DFT results

SiO₂ glass, one CH4 molecule by r2SCAN on r2SCAN+rVV10 geometries (remark: not checked against measurements; a learned potential made the glass) => barrier to permeation (highest point of the easiest path through the glass, relative to the free gas, median over 5 cells) 1.72 eV, barrier to diffusion (highest point of the easiest path through the glass, relative to the lowest site, median over 5 cells) 1.77 eV
amorphous ZrO2, one He atom, at one cell's bottleneck, in a ring of 4 Zr and 4 O atoms, centred 0.52 Å from the nearest atom of the undisturbed glass, closest contact He to O 2.23 Å by rev-vdW-DF2 on r2SCAN+rVV10 geometries (remark: not checked against measurements; a learned potential made the glass; bonds of the glass change) => barrier to permeation (highest point of the easiest path through the glass, relative to the free gas) 1.87 eV, barrier to diffusion (highest point of the easiest path through the glass, relative to the lowest site) 1.65 eV